First-principles data

Task: estimate the rVV10 result for Lu2H2ClI3 (P3m1).
Answer: elastic stiffness constant C13 9.59 GPa, elastic stiffness constant C33 37.59 GPa, elastic stiffness constant C44 7.26 GPa and Poisson's ratio (Hill) 0.269

Task: estimate the PET-OMat-S (machine-learned potential) result for LiInZrSe3 (P21/m).
Answer: softest optical mode frequency at q = 0 (negative if unstable) 31.24 cm-1